Computed values

monoclinic HfO2 in P21/c, S on O's site next to interstitial N by DFT (r2SCAN) (remark: S_O–N_i(0) can rearrange into a lower defect; S_O–N_i(-1) can rearrange into a lower defect; S_O–N_i can rearrange into a lower defect; a level of S_O–N_i may be missing) => metastable (0/1-) charge transition level above the VBM 2.13 eV
orthorhombic ordered PbZr₀.₂Ti₀.₈O₃ in Cmm2, point defect Nb_Zr by DD-RSH-CAM (remark: further charges may be stable) => (1+/0) charge transition level above the VBM 3.24 eV, (1+/0) charge transition level below the CBM 0.68 eV
orthorhombic V₂Rh₃Ir₃ in Amm2, (011) surface plane, RhIr termination above VIr by DFT (r2SCAN) => workfunction 5.06 eV
orthorhombic ordered Mg₀.₇₅Hg₀.₂₅S in Pmn2₁ by r2SCAN with HSE06 band edges => Fermi-level limit for hole doping measured upward from the top of the valence band 0.54 eV, n-type doping limit below the CBM 0.21 eV
monoclinic ordered Mg₀.₅Cd₀.₅Te₀.₂₅Se₀.₇₅ in C2, point defect Ni_Mg by r2SCAN+rVV10 with HSE06 band edges => zero-phonon line energy E_ZPL for capture of an electron by the defect with charge +1 1.95 eV, Franck–Condon relaxation energy on electron trapping by the +1 charge state 0.24 eV, mean energy of the phonons coupled to electron capture by a center of charge +1 23 meV, lower-bound estimate of the Huang–Rhys parameter S for electron trapping in charge state +1 10.6, classical ΔEb for nonradiative electron capture at charge +1 3.01 eV, peak emission energy Eem for electron capture at charge +1 (if radiative) 1.71 eV
Mg2SnGeN4 in Pmn21, (010) surface, ending in Mg2N2 over SnGeN by DFT (r2SCAN) => offset of occupied surface levels above the VB edge 0.16 eV, half the trace of the surface stress tensor (tensile positive) -0.3 N/m
monoclinic Ag₂AlF₆ in P2₁/c, (001) surface plane, Ag termination above F by DFT (r2SCAN) => surface energy 0.47 J/m2
tetragonal CuIn₂PS₂ in I4̄m2, point defect V_Cu by DD-RSH-CAM => (0/1-) charge transition level above the VBM 0.73 eV, (0/1-) charge transition level below the CBM 0.62 eV